Calculated properties

formula	space group	case	theory	mean atomic volume [Å³ per atom]
3R-NbS₂	R3m, no. 160	-1% biaxial strain parallel to (0001)	HSE06+D3(BJ)	17.8